Calculated properties

Compound, Symmetry, Method, Screening parameter [Å⁻¹]
tetragonal K₂O, I4₁/amd, a fit to the RPA's screening (on r2SCAN's bands), 1.04
monoclinic BaO₇Te₂, C2/c, a fit to the RPA's screening (on r2SCAN's bands), 1.41
tetragonal AlO₄P, P4₂/m, a fit to the RPA's screening (on r2SCAN's bands), 1.30